Simulation summary

Task: estimate the HSE06 result for a freestanding sheet of CrAgP2S6 (space group P2/c, monoclinic) (2L) (remark: not the ground state).
Answer: magnetic moment 0.30 μ_B/atom

Q: What does r2SCAN give for a (100) slab of ordered Mg0.75Zn0.25O (space group Imm2, orthorhombic) (8.7 Å thick)?
A: The computed smallest direct gap is 2.885 eV.